With r2SCAN on r2SCAN+rVV10 geometries, we obtain for a surface Ta atom (bonded to 10 Ta, and to 2 C and W of the adsorbate; level with the adsorbate-free surface's top heavy atom) beside reacted W(CO)6 (split into C5O5W (on Ta) and CO (on Ta)) on bare Ta(110) surface (adsorption density 0.81 nm⁻²) (remark: other products may be lower) a Ta Bader charge (ground state) of 0.70 e and a net Bader charge of the core-ionized tantalum atom, core-hole charge included of -0.07 e.